Within r2SCAN meta-GGA, B_Ga-V_Ga in α-GaN (charge 0, C1 symmetry, atom: the defect's B, with 4 N as neighbours) (remark: the ground state's spin is unsure) is found to have a largest eigenvalue of the on-site force-constant matrix (all other atoms held fixed) of 18.9 eV/Å², an intermediate principal value of the onsite force-constant tensor Φii (all other atoms clamped) of 15.8 eV/Å² and an on-site force constant along the softest direction (all other atoms fixed) of 14.3 eV/Å².
Within r2SCAN meta-GGA, Zr_In-O_i in bixbyite In2O3 (space group Ia-3, no. 206) (charge -1, C1 symmetry, atom: the defect's O, with 1 Zr, 3 In and 6 O as neighbours) is found to have a largest eigenvalue of the on-site force-constant matrix (all other atoms held fixed) of 21.7 eV/Å², an intermediate principal value of the onsite force-constant tensor Φii (all other atoms clamped) of 15.3 eV/Å² and an on-site force constant along the softest direction (all other atoms fixed) of 6.19 eV/Å².
Ga on Al's site next to interstitial N in wurtzite AlN (space group P63mc) (charge -3, C1 but nearly Cs symmetry, atom: the defect's N, with 5 Al as neighbours) was studied in r2SCAN meta-GGA, where its largest eigenvalue of the on-site force-constant matrix (all other atoms held fixed) equals 33.4 eV/Å², its intermediate principal value of the onsite force-constant tensor Φii (all other atoms clamped) equals 19.5 eV/Å² and its on-site force constant along the softest direction (all other atoms fixed) equals 17.8 eV/Å².
O_As-O_As in ZB GaAs (charge +2, C2v symmetry, atom: one of the defect's two O, with 3 Ga as neighbours) was studied in r2SCAN meta-GGA, where its largest eigenvalue of the on-site force-constant matrix (all other atoms held fixed) equals 9.85 eV/Å², its intermediate principal value of the onsite force-constant tensor Φii (all other atoms clamped) equals 8.55 eV/Å² and its on-site force constant along the softest direction (all other atoms fixed) equals 4.15 eV/Å².